Simulation summary

Crystal & Symmetry & Method & Remark & Conduction-band effective mass [m₀] \\
\hline
AuInTe$_{2}$ & P1, No. 1 & r2SCAN & - & 0.39 \\
Tl$_{2}$NbIO$_{6}$ & R3m, No. 160 & BEEF-vdW & doubtful & 2.50 \\
ScBN$_{2}$ & R3m, No. 160 & TM & doubtful & 1.59 \\
InAl$_{3}$P$_{3}$Sb & P3m1, No. 156 & rev-vdW-DF2 & - & 0.16 \\
Hf2ZrTiS4Se4 & P1 & r²SCAN+D3(BJ) & doubtful & 0.60 \\
Sr2P2O7 & C2/m & TASK & - & 0.53 \\
Sc5GaN6 & P2/m & r2SCAN & - & 0.28 \\
Cd$_{3}$In$_{3}$P$_{3}$SeS$_{2}$ & Cm, No. 8 & r2SCAN & - & 0.09 \\
Ca$_{2}$CdZn$_{2}$Te$_{5}$ & I-4m2, No. 119 & HSEsol & - & 0.17 \\
CrGaNb$_{2}$O$_{8}$ & C2/m, No. 12 & r2SCAN & doubtful & 1.22 \\
Pb4Br4I3Cl & Cm & rVV10 & - & 0.39 \\
LiAg3TiS4 & P-43m & r2SCAN & - & 1.87 \\
Rb$_{2}$MnSnS$_{4}$ & I-42m, No. 121 & PBEsol & - & 0.56 \\
MgGeS$_{3}$ & R-3, No. 148 & r2SCAN & - & 0.53 \\
IrGaS & Pmn2$_{1}$, No. 31 & PBEsol & - & 0.54 \\
La$_{2}$Br$_{4}$ICl & Amm2, No. 38 & PBEsol & - & 1.55 \\
SrGeSSe & P4/mmm, No. 123 & r2SCAN & - & 0.18 \\
Cs$_{2}$SnSb$_{2}$ & Ibam, No. 72 & r2SCAN & - & 1.02 \\
ZrSn$_{3}$SSe$_{7}$ & P3m1, No. 156 & SCAN & - & 0.51 \\
CuIn$_{4}$AlTe$_{8}$ & P-42m, No. 111 & r2SCAN & doubtful: two programs disagree under PBEsol & 0.13 \\
LiPbIrH6 & F-43m & r²SCAN+rVV10 & - & 0.47 \\
NaLi$_{2}$P & R3m, No. 160 & r2SCAN & - & 0.23 \\
CsPdCl3 & C2/m & r2SCAN & doubtful & 3.93 \\
CdBe3SeTe3 & Amm2 & mBEEF & - & 0.21 \\
LaScO$_{3}$ & P-6m2, No. 187 & SOGGA & - & 0.51 \\
MgHgZn$_{2}$Te$_{4}$ & P3m1, No. 156 & r2SCAN & - & 0.09 \\
NbCoPb & F-43m & LDA & - & 1.26 \\
BaSnSb$_{2}$O$_{8}$ & P-3m1, No. 164 & PBEsol+D3(BJ) & - & 0.34 \\
YSi2TaO8 & I-4 & r²SCAN-L & doubtful & 5.36 \\
CaMgRb2I6 & Pm & rVV10 & - & 0.35 \\
Cs$_{2}$Na$_{2}$HgSb$_{2}$ & R-3m, No. 166 & HSE06 & - & 0.27 \\
MgZn$_{4}$S$_{4}$Se & Imm2, No. 44 & optPBE-vdW & - & 0.17 \\